Q: What does transition-state theory with Eckart tunneling on ωB97M-V//ωB97X-D3(BJ) give for the gas-phase reaction GeCl4 + HI → GeCl3I + HCl (remark: this method missed its lab check on rates)?
A: The log10 of the reaction probability per collision (100 °C, high-pressure limit) is -23.8, the log10 of the reaction probability per collision (200 °C, high-pressure limit) is -19.5, the log10 of the reaction probability per collision (300 °C, high-pressure limit) is -16.7 and the log10 of the reaction probability per collision (400 °C, high-pressure limit) is -14.7.

Task: estimate the transition-state theory with Eckart tunneling on ωB97M-V//ωB97X-D3(BJ) result for the gas-phase reaction MoOCl4 + SiH3OH → MoO(OSiH3)Cl3 + HCl (second reactant: a molecular model of a lone silanol, in its smallest model; surface modeled: silica) (remark: not checked against measurements).
Answer: log10 of the reaction probability per collision (100 °C, high-pressure limit) -7.3, log10 of the reaction probability per collision (200 °C, high-pressure limit) -6.9, log10 of the reaction probability per collision (300 °C, high-pressure limit) -6.6 and log10 of the reaction probability per collision (400 °C, high-pressure limit) -6.4

Task: estimate the transition-state theory with Eckart tunneling on ωB97M-V//ωB97X-D3(BJ) result for MoOF4 + CH3 → MoOF3 + CH3F (abstraction, gas phase) (remark: not checked against measurements).
Answer: log10 of the reaction probability per collision (100 °C, high-pressure limit) -9.0, log10 of the reaction probability per collision (200 °C, high-pressure limit) -7.8, log10 of the reaction probability per collision (300 °C, high-pressure limit) -6.9 and log10 of the reaction probability per collision (400 °C, high-pressure limit) -6.4

Task: estimate the transition-state theory with Eckart tunneling on ωB97M-V//ωB97X-D3(BJ) result for the gas-phase reaction MoF6 + HI → MoF5I + HF (remark: this method missed its lab check on rates).
Answer: log10 of the reaction probability per collision (100 °C, high-pressure limit) -18.6, log10 of the reaction probability per collision (200 °C, high-pressure limit) -15.4, log10 of the reaction probability per collision (300 °C, high-pressure limit) -13.3 and log10 of the reaction probability per collision (400 °C, high-pressure limit) -11.8

Q: What does transition-state theory on r2SCAN+rVV10 give for the reaction [C4H9O3P]H* + Hf(NMe2)4 → [C4H9O3P]Hf(NMe2)3* + HNMe2 (Hf(NMe2)4 = tetrakis(dimethylamido)hafnium) at a full inhibitor layer of butylphosphonic acid (bound by BuPO3H2 + OH* → PC4H10O3* + H2O; 3.4 per nm²), less one molecule per cell, on amorphous SiO2 with 4.1 OH per nm² (1.45 nm² cell, gas at 10 Pa) (remark: not checked against measurements; an upper limit; one patch of a glass that a learned potential made; the slab has a lower form; with estimated vibrations)?
A: The log10 of the reaction probability per collision (250 °C) is 0.0.

Task: estimate the transition-state theory with Eckart tunneling on ωB97M-V//ωB97X-D3(BJ) (ωB97X-V for some structures) result for the vapor-phase conversion of MoF6 and AlCl3 into MoClF5 and AlCl2F by exchange of ligands (remark: not checked against measurements; overstated, as the saddle lies below the reactants).
Answer: log10 of the reaction probability per collision (100 °C, high-pressure limit) -4.9, log10 of the reaction probability per collision (200 °C, high-pressure limit) -4.9, log10 of the reaction probability per collision (300 °C, high-pressure limit) -4.9 and log10 of the reaction probability per collision (400 °C, high-pressure limit) -4.9

Q: What does transition-state theory on rev-vdW-DF2//r2SCAN+rVV10 give for the reaction Mo(PhEt)2 → C16H19Mo* + H* (by C-H scission, on the surface's metal atoms; Mo(PhEt)2 = bis(ethylbenzene)molybdenum) at a full inhibitor layer of pyridine (bound by pyridine → C5H4N* + ½ H2; 4.5 per nm²), less one molecule per cell, on bare TiN(100) (1.78 nm² cell, gas at 10 Pa) (remark: not checked against measurements; a structure isn't fully relaxed; an unconfirmed saddle; with estimated vibrations)?
A: The log10 of the reaction probability per collision (250 °C) is -20.1.

Q: What does transition-state theory on HSE06-D3(BJ)//r2SCAN+rVV10 give for the reaction Mo(C6H6)2 → Mo(C6H6)* + C6H6 on Si(100)-(2×1) with H-Si-Si-H surface dimers (one H per dimer atom) (1.18 nm² cell, gas at 10 Pa) (remark: r2SCAN+rVV10 missed its lab check on sticking probabilities; a lower path may exist; a structure isn't fully relaxed; other bonds change too; the saddle covers only part of the step)?
A: The log10 of the reaction probability per collision (250 °C) is -14.6.

Task: estimate the transition-state theory on optB88-vdW//r2SCAN+rVV10 result for the reaction [C4H10O3Si]H* + MoCl5 → [C4H10O3Si]MoCl4* + HCl at a full inhibitor layer of butyltrihydroxysilane (bound by Si(nBu)(OH)3 → SiC4H11O3* + ½ H2; 5.4 per nm²) on clean (110) facet of W (1.48 nm² cell, gas at 10 Pa) (remark: not checked against measurements; each molecule is taken to wait as the bound ion; from a constrained structure, not a true saddle; with estimated vibrations).
Answer: log10 of the reaction probability per collision (400 °C) -11.3

Q: What does transition-state theory with Eckart tunneling on ωB97M-V//ωB97X-D3(BJ) give for the gas-phase oxidative addition Rh(acac)(cod) + SiH4 → RhH(SiH3)(acac)(cod) (acac: acetylacetonate, cod: 1,5-cyclooctadiene) (remark: this method missed its lab check on rates; may be far slower at low pressure)?
A: The log10 of the reaction probability per collision (100 °C, high-pressure limit) is -9.0, the log10 of the reaction probability per collision (200 °C, high-pressure limit) is -8.0, the log10 of the reaction probability per collision (300 °C, high-pressure limit) is -7.4 and the log10 of the reaction probability per collision (400 °C, high-pressure limit) is -6.9.

Q: What does transition-state theory with Eckart tunneling on ωB97M-V//ωB97X-D3(BJ) give for the gas-phase reaction Ru(C2H5)Cp(CO) + Si(OH)(CH3)(OSiH3)2 → RuH(OSi(CH3)(OSiH3)2)(C2H5)Cp(CO) (second reactant: a molecular model of a silanol beside a methyl; surface modeled: a low-k organosilicate) (remark: not checked against measurements)?
A: The log10 of the reaction probability per collision (100 °C, high-pressure limit) is -18.3, the log10 of the reaction probability per collision (200 °C, high-pressure limit) is -16.1, the log10 of the reaction probability per collision (300 °C, high-pressure limit) is -14.6 and the log10 of the reaction probability per collision (400 °C, high-pressure limit) is -13.6.

Task: estimate the transition-state theory with Eckart tunneling on ωB97M-V//ωB97X-D3(BJ) (ωB97X-V for some structures) result for the vapor-phase conversion of WOCl4 and AlH3 into WH(O)Cl3 and AlH2Cl by exchange of ligands (remark: not checked against measurements; in ωB97M-V at 300 °C it's limited by collisions, so only an upper bound; overstated, as the saddle lies below the reactants).
Answer: log10 of the reaction probability per collision (100 °C, high-pressure limit) 0.0, log10 of the reaction probability per collision (200 °C, high-pressure limit) 0.0, log10 of the reaction probability per collision (300 °C, high-pressure limit) 0.0 and log10 of the reaction probability per collision (400 °C, high-pressure limit) 0.0

Task: estimate the transition-state theory with Eckart tunneling on ωB97M-V//ωB97X-D3(BJ) result for the gas-phase protolysis Mo(CH2CHCH2)Cp(CO)2 + HCOOH → Mo(CH2CHCH2)(HCOO)(CO)2 + CpH (remark: this method missed its lab check on rates; part of the path wasn't followed, so the barrier may be higher).
Answer: log10 of the reaction probability per collision (100 °C, high-pressure limit) -27.1, log10 of the reaction probability per collision (200 °C, high-pressure limit) -22.7, log10 of the reaction probability per collision (300 °C, high-pressure limit) -19.7 and log10 of the reaction probability per collision (400 °C, high-pressure limit) -17.6

Q: What does transition-state theory with Eckart tunneling on ωB97M-V//ωB97X-D3(BJ) give for SiHCl3 + CF3 → SiCl3 + CHF3 (abstraction, gas phase)?
A: The log10 of the reaction probability per collision (100 °C, high-pressure limit) is -6.6, the log10 of the reaction probability per collision (200 °C, high-pressure limit) is -6.2, the log10 of the reaction probability per collision (300 °C, high-pressure limit) is -5.9 and the log10 of the reaction probability per collision (400 °C, high-pressure limit) is -5.6.

Task: estimate the transition-state theory on r2SCAN+rVV10 result for the reaction Mo(PhEt)2 → C16H19Mo* + H* (by C-H scission; Mo(PhEt)2 = bis(ethylbenzene)molybdenum) at a full inhibitor layer of pyridine (bound by pyridine → C5H4N* + ½ H2; 4.6 per nm²) on clean (110) facet of Mo (1.54 nm² cell, gas at 10 Pa) (remark: not checked against measurements; a structure isn't fully relaxed; with estimated vibrations).
Answer: log10 of the reaction probability per collision (250 °C) -15.5

Q: What does transition-state theory with Eckart tunneling on ωB97M-V//ωB97X-D3(BJ) give for the gas-phase abstraction Pt(acac)2 + H → Pt(CH3C(O)CHC(CH2)O)(acac) + H2 (acac: acetylacetonate) (remark: not checked against measurements)?
A: The log10 of the reaction probability per collision (100 °C, high-pressure limit) is -5.6, the log10 of the reaction probability per collision (200 °C, high-pressure limit) is -4.8, the log10 of the reaction probability per collision (300 °C, high-pressure limit) is -4.3 and the log10 of the reaction probability per collision (400 °C, high-pressure limit) is -3.9.